Within LDA, Ag4Mg4SbAs3 (P-43m, #215) (remark: doubtful: it includes the strain energy of another functional's geometry) is found to have an energy relative to the composition-weighted average of MgAgSb and MgAgAs in their F-43m forms of 11.84 meV per atom.